{"formula": "MnInF₄", "sg": "I4/mcm", "xc": "r²SCAN", "maximum spin magnetic moment on a single atom [μ_B]": 3.800}
{"formula": "ScAl3O6", "sg": "R3", "xc": "PBE0", "calculated minimum direct band gap [eV]": 7.287}
{"formula": "tungstia (WO₃)", "sg": "Pbca", "case": "+1% uniaxial strain along [001]", "xc": "PBE", "electron effective mass [m₀]": 0.39, "experiment": "unstrained WO3 (P21/c): electron mass = 0.9 m_e (298 K, approximate value)"}
{"formula": "MoW₂O₉", "sg": "Cmmm", "xc": "PBE", "ΔHf [eV per atom]": -2.06}